{"formula": "hafnium silicate", "sg": "No. 141", "case": "P substitutional on Si neighboring a P substitutional on Si, charge +1, spin 1/2, about C1 symmetry", "xc": "PBEsol on HSE06 geometries", "remark": "this charge is never the stable one", "total spin population on the Hf atoms [electrons]": 0.07, "total spin population on the O atoms [electrons]": 0.48, "total spin population on the P atoms [electrons]": 0.44, "total spin population on the Si atoms [electrons]": 0.01}
{"formula": "ordered Hf0.5Zr0.5O2", "sg": "No. 7", "case": "S substitutional on O, polar orthorhombic phase, Hf and Zr in alternate (001) planes, charge +3, spin 1/2, on the O site with 2 Hf and 1 Zr at a mean 2.11 Å, about C1 symmetry", "xc": "DFT-HSE06", "remark": "this charge is never the stable one", "total spin population on the Hf atoms [electrons]": 0.09, "total spin population on the O atoms [electrons]": 0.46, "total spin population on the S atoms [electrons]": 0.44, "total spin population on the Zr atoms [electrons]": 0.01}
{"formula": "baddeleyite-type hafnium oxide", "case": "In substitutional on Hf neighboring a Zr substitutional on Hf, charge 0, spin 1/2, about C1 symmetry", "xc": "DD-PBE0 on HSE06 geometries", "total spin population on the Hf atoms [electrons]": -0.03, "total spin population on the In atoms [electrons]": 0.00, "total spin population on the O atoms [electrons]": 1.03, "total spin population on the Zr atoms [electrons]": 0.00}
{"formula": "A-type lanthanum oxide", "case": "Hf substitutional on La neighboring an O vacancy defect, charge 0, spin 1/2, on the O site with 4 La at a mean 2.39 Å, about Cs symmetry", "xc": "PBEsol on HSE06 geometries", "remark": "this charge is never the stable one", "total spin population on the Hf atoms [electrons]": 0.10, "total spin population on the La atoms [electrons]": 0.54, "total spin population on the O atoms [electrons]": 0.36}